Calculated properties

| compound | space group | case | method | remark | result |
|---|---|---|---|---|---|
| TaN(100) (cubic, clean, distorted) | - | surface Ta atom (bonded to 5 N, and to Cl of the adsorbate; 0.7 Å below the adsorbate-free surface's top heavy atom; one of 2 alike) beside intact adsorbed ZrCl4, surface coverage 0.65 nm⁻² | PBEsol ΔSCF on r²SCAN+rVV10 geometries | its lab check passed, but had no case like this; the thin slab distorts; the surface is metastable, as it has a lower form; the slab is probably too thin, so it may be 0.4 eV off | tantalum 4f7/2 core-electron binding energy shift (ΔCEBE) from the same level in the substrate 0.01 eV |
| fluorinated (-111)-oriented slab of monoclinic ZrO2 with 18.0 × 10¹⁴ fluorine atoms per cm² | - | reaction Zr(py)* + 4 F* → Zr vacancy + ZrF4(py)(g) (py = pyridine) at a top Zr atom (originally bonded to 6 F; already out on the surface, 6.4 Å from its lattice site), reconstructed surface, 1.33 nm² cell | HSE06-D3(BJ)//r²SCAN+rVV10 | not checked against measurements; includes a rearrangement of the surface; the surface has many rebuilt forms, and lower ones may exist; the surface is metastable, as it has a lower form | E_des of the etch product 3.20 eV |
| In on Si's site near the interface of amorphous SiO2 on amorphous InGaZnO4 (model 2) | - | 5.7 Å from interface 1 in a-SiO2, coordinated by 4 O | HISS | one site in one model; shallow levels aren't counted | stable charge state at the VBM of amorphous InGaZnO4 1 e; defect charge state with the Fermi level at the conduction band edge of amorphous InGaZnO4 -1 e |
| Co(0001) (clean surface) | - | O atom (in C5MoO5; bonded to C; one of 3 alike) of the adsorbed product of the step Mo(CO)6 → Mo(CO)5* + CO*, surface coverage 1.19 nm⁻² | PBEsol ΔSCF on r²SCAN+rVV10 geometries | its lab check passed, but had no case like this; the product may have lower forms | O 1s binding energy (referenced to the Fermi level, calibrated to one measured line) 532.34 eV |
| amorphous In-Zn-O with In:Zn = 1:3 | - | Zn atom (bonded to 4 O; 2.72 Å from the defect) at interstitial H (charge -1; as a hydroxyl; nearest metals In at 2.5 Å, Zn at 2.5 Å, Zn at 2.6 Å, Zn at 2.6 Å and Zn at 2.7 Å) | r2SCAN | such values missed their lab check; a learned potential made the glass; it may ionize in a larger cell; metals trap two of the electrons, and in HSE06 such forms are almost never as stable as charge +1; includes a lasting rearrangement of the glass | ⁶⁷Zn C_Q 20.0 MHz; EFG asymmetry parameter η 0.63 |
| GaN | - | F-Mn pair (F_N–Mn_Ga), charge +1, spin 5/2, about Cs symmetry, nucleus: Ga with 4 N at 1.92 to 1.96 Å, 3.12 Å from the atom with the most spin, mean of 2 alike | r²SCAN on HSE06 geometries | the isotropic part lacks core polarization; in a test radical the isotropic part was over 25% off the all-electron value | ⁶⁹Ga isotropic hyperfine coupling 9.24 MHz; dipolar hyperfine coupling T(⁶⁹Ga) (A∥ = A_iso + 2T) 0.66 MHz |
| zinc-blende ZnS | F-43m | Y on Zn's site, with the pure elements as reservoirs | rev-vdW-DF2 with HSE06 band edges | not checked against measurements | formation energy with the Fermi level at midgap -1.60 eV; preferred defect charge q with the electron chemical potential at mid-gap 1 e |
| amorphous In-Ga-O with In:Ga = 1:5 | - | O atom (bonded to 3 Ga; 3.29 Å from the defect) at an O vacancy (charge +2; the missing O was bonded to 3 Ga; nearest metals Ga at 1.9 Å, Ga at 2.2 Å, Ga at 2.8 Å, Ga at 3.0 Å and Ga at 3.3 Å) | LAK on r²SCAN geometries | such values missed their lab check; a learned potential made the glass; includes a lasting rearrangement of the glass | C_Q (e²qQ/h) of ¹⁷O 5.43 MHz |
| amorphous In-Zn oxide (In:Zn = 2:1) | - | O atom (bonded to 2 In and 2 Zn; 3.17 Å from the defect) at interstitial H (charge -1; as a hydroxyl; nearest metals Zn at 2.4 Å, Zn at 2.5 Å, Zn at 2.5 Å, Zn at 2.6 Å and In at 3.0 Å) | r2SCAN | such values missed their lab check; a learned potential made the glass; it may ionize in a larger cell; metals trap two of the electrons, and in HSE06 such forms are almost never as stable as charge +1 | C_Q (e²qQ/h) of ¹⁷O 1.98 MHz; EFG asymmetry parameter η 0.57 |
| Si(110), with one H on each top Si atom | - | etch step (*Si)(*SiH)SiI2 + I2(g) → (*Si)SiI3 + *SiHI (I2 breaking the Si-Si chain bond; once the site has reacted with 1 HI), 1.25 nm² cell | HSE06-D3(BJ)//r²SCAN+rVV10 | not checked against measurements; other bonds change too | ΔE_rxn from isolated reactants to product -2.64 eV |
| short-circuited W(110)/Pca2_1-Hf0.5Zr0.5O2(001)/W(110) heterostructure | - | 8 cation planes thick, ordered alloy, bcc W strained to fit the film, abrupt single-domain model, polarization counted from cubic fluorite, with Zr in place of all the outermost cations at its top interface, polarized away from the top interface, planes counted from the interface that the polarization points away from | r²SCAN+rVV10 | not checked against measurements | mean net Bader charge on the cations of cation layer 1 2.45 e; mean net Bader charge on the cations of cation layer 2 2.67 e; mean net Bader charge on the cations of cation layer 3 2.67 e; mean net Bader charge on the cations of cation layer 4 2.67 e; mean net Bader charge on the cations of cation layer 5 2.67 e; mean net Bader charge on the cations of cation layer 6 2.67 e |
| beta-Si3N4 | - | Ir at an interstitial site (Ir_i), charge 0, spin 1/2, about C1 symmetry, nucleus: N with 3 Si at 1.74 to 1.79 Å and 1 Ir at 2.43 Å, 2.43 Å from the atom with the most spin | DD-PBE0 on HSE06 geometries | - | isotropic ¹⁴N hfcc 29.0 MHz; ¹⁴N anisotropic hyperfine constant b (A∥ = a + 2b) 6.62 MHz; ¹⁴N nuclear quadrupole coupling constant -1.38 MHz; N↑ − N↓ in the atom's Voronoi cell 0.123 electrons |
| outward diffusive transport of phosphorus at the stepped (211)-oriented Rh surface | - | 1.4 P atoms/nm², from the most stable site 2.15–4.3 Å below the surface to the most stable surface site | rev-vdW-DF2 | not checked against measurements; a host atom moved far off its site; metastable, as a structure with a displaced host atom lies lower; a lower route may have been missed; not the effective barrier, as the route passes a lower minimum that would trap the atom | saddle-point energy relative to the initial site, ZPE not included 0.73 eV |
| diffusion of the pair of substitutional Cu and a vacancy on Si sites in bulk C11b WSi2 | - | - | RPBE | not checked against measurements | migration energy barrier 0.55 eV |
| zinc-blende SiC | - | Al at an interstitial site (Al_i), q = +3 | PBEsol (partly with r²SCAN force constants) + T-matrix | not checked against measurements; the defect's scattering is probably a little low; a charged defect's resonance can depend on the cell's size | lowest resonant phonon-scattering frequency, sharp or broad, from the scattering phase shifts 10 THz |
| amorphous In-Ga-Zn oxide (In:Ga:Zn = 3:1:1) | - | In atom (bonded to 6 O; 3.88 Å from the defect) at an O vacancy (charge +2; the missing O was bonded to 4 In; nearest metals In at 2.2 Å, In at 2.6 Å, In at 2.7 Å, In at 3.1 Å and In at 3.6 Å) | r2SCAN | such values missed their lab check, which had only other elements; a learned potential made the glass | QCC C_Q for In-115 168 MHz; EFG asymmetry parameter η 0.88 |
| clean Ge(001)-(2×1) surface | - | band of the symmetric C-H stretch of CH3 bonded to Si (one mode per cell) at the reacting site after the step SiH3CH3(g) → SiH2CH3* + H* (at the two atoms of one dimer (bare Ge and bare Ge)), cell covering 2.6 square nanometres | PBEsol | the product may have lower forms | harmonic wavenumber 2949 1/cm |
| amorphous indium gallium zinc oxide with an atomic ratio of In:Ga:Zn = 3:1:2 | - | O atom (bonded to 1 In, 1 Ga and 1 Zn; 3.88 Å from the defect) at an O vacancy (charge +2; the missing O was bonded to 3 In; nearest metals In at 2.5 Å, In at 2.6 Å, In at 3.0 Å, Zn at 3.2 Å and Zn at 3.4 Å) | r2SCAN | such values missed their lab check; a learned potential made the glass | C_Q (e²qQ/h) of ¹⁷O 3.71 MHz; EFG asymmetry parameter η 0.83 |
| Ge DB (Si3≡Ge•) near the relaxed-Si0.75Ge0.25(001)/SiO2 interface | - | 0.5 Å into the Si0.75Ge0.25 from interface 2, total charge 0, reaction: Ge• + H2O → Ge-OH + H | r2SCAN | one path at one site in one model; the released atom ends up bonded, not free; an end point may not be fully relaxed; not checked against measurements | forward energy barrier 1.78 eV |
| IrO2 | P4_2/mnm, tetragonal | solute Pt atoms, chemical-potential range limited by precipitation of the pure elements or by vacancies forming spontaneously, without other compounds as competing phases | PBEsol on r²SCAN geometries | the same calculation in r2SCAN missed its lab check; this route is in doubt | equilibrium Ea for Ir-vacancy-assisted diffusion from the ground-state site, Ir-rich 7.59 eV; O-rich equilibrium activation enthalpy of diffusion via V_Ir, with its most stable site as the zero of energy 4.93 eV |
| short-circuited RuO2(100)/Pca2_1-HfO2(001)/RuO2(100) heterostructure with each electrode terminated by its O plane | - | 8 cation planes thick, rutile RuO2 strained to fit the film, abrupt single-domain model, polarization counted from cubic fluorite, polarized from bottom to top, with one O moved from the film's outermost layer into the electrode at the bottom interface, one per 79 Å², neutral cell, planes counted from the interface that the polarization points away from | r²SCAN+rVV10 | not checked against measurements; an electrode reconstructed | plane-resolved DOS at E = EF in cation plane no. 7 0.0027 per eV per cation; plane-resolved DOS at E = EF in cation plane no. 8 0.060 per eV per cation |
| orthorhombic Sb2Se3 | Pnma | Si on Se's site, on the 4c site with 3 Sb neighbours at a mean 2.87 Å, with the pure elements as reservoirs | r²SCAN+rVV10 with HSE06 band edges | not checked against measurements | formation energy with the Fermi level at midgap 1.97 eV; preferred defect charge q with the electron chemical potential at mid-gap 0.00 e |
| reaction Ir(MeCp)(cod)* → Ir(cyclo[CCH2CH2CHCHCH2CH2CH])(MeCp)* + H* on Ir(111) precovered with 3.7 N per nm² | - | 1.61 nm² cell, cod: 1,5-cyclooctadiene | harmonic transition-state theory on rev-vdW-DF2 | this method missed its lab check on clean surfaces' barriers; an adsorbate's ring lies on the surface, and has nearly left its metal | common logarithm of the rate constant of the back reaction in s⁻¹ per site, at 300 °C and unit coverages -6.2 |
| hydroxylated (001) face of monoclinic-phase HfO2 with bridge-bonded OH at an areal density of 7.6 nm⁻² | - | band of the O-H stretch of hydrogen-bonded OH bonded to two Hf (the higher in wavenumber of 2 such; one mode per cell) at the reacting site after the step O-H* + MoO2Cl2 → O-MoO2Cl* + HCl, cell covering 1.1 square nanometres | rev-vdW-DF2 | not checked against measurements; the product may have lower forms | IR intensity per cell from the dynamic dipole normal to the surface 1.8 km/mol |
| sublimation Al2(hmds)2(Me)2(NH2)2(s) → Al2(hmds)2(Me)2(NH2)2(g) | - | molecular crystal, sp. gr. P21/c, Z(primitive) = 2, assumed isotypic with the Ga analogue | rev-vdW-DF2 | this method missed its lab check on differences between like compounds | ΔZPE of sublimation -4.9 kJ/mol |
| O vacancy with 2 N in place of 2 O beside it near the interface of Al2O3 on As-terminated In0.5Ga0.5As(001) | - | 1.0 Å deep in a-Al2O3 from interface 1 (top As-terminated (001) surface of In0.5Ga0.5As) | HSE06 | one site in one model; this method missed its lab check | isotropic part of the 27Al hyperfine tensor at the atom with the largest spin, charge state -1 230.1 MHz |
| a single Ag adatom on Pt(111) under 1.5% of biaxial tension | - | - | transition-state theory on PBEsol | not checked against measurements; only a scale, as the barrier is under 3 kT | single-path hopping rate in the most favourable direction at 400 °C 1.4e+11 s⁻¹ |
| GaP | - | Hg substitutional on Ga (Hg_Ga), ground-state structure at each charge state q | HSE06 | not checked against measurements | P_min (q = 0), lowest principal value of the elastic dipole tensor Pij (P > 0 for expansion) 0.3 eV; intermediate eigenvalue of the elastic dipole tensor in charge state 0 (positive for lattice expansion) 6.9 eV; elastic dipole tensor, max. principal value (q = 0, > 0 for expansion) 6.9 eV |
| the aqueous cleavage of the Si-O bond of Si(OH)3-OGe(OH)3 (a cluster model of SiGe's oxide) by H2F3⁻ | - | 3 further explicit waters, etchant at 1 mol/L, associative path | ωB97M-V/SMD//B3LYP-D4 | this method missed its lab check | electronic energy of the post-reaction complex with respect to the separated reactants -91.7 kJ/mol |
| gaseous SeCl(OSiMe3) | - | name: chloro(trimethylsiloxo)selenium | binary-encounter-Bethe (BEB) theory on G0W0 levels//ωB97X-D3(BJ) | not checked against measurements | total electron impact ionisation cross-section at 70 eV 21.9 Å²; total electron impact ionisation cross-section at 100 eV 21.1 Å²; total electron impact ionisation cross-section at 200 eV 16.4 Å²; total electron impact ionisation cross-section at 500 eV 9.43 Å²; total electron impact ionisation cross-section at 1000 eV 5.67 Å² |
| amorphous In-Ga-O with In:Ga = 2:1 | - | O atom (bonded to 2 In and 1 Ga at 1.83 to 2.16 Å), no defects, quench #5 | r²SCAN with semicore states | such values missed their lab check; a learned potential made the glass | C_Q (e²qQ/h) of ¹⁷O 5.31 MHz |
| gaseous Cr(OAc)3 | - | name: tris(acetato)chromium | ωB97M-V without VV10//ωB97X-D3(BJ) | not checked against measurements | orientationally averaged static electronic polarizability 17.5 Å3 |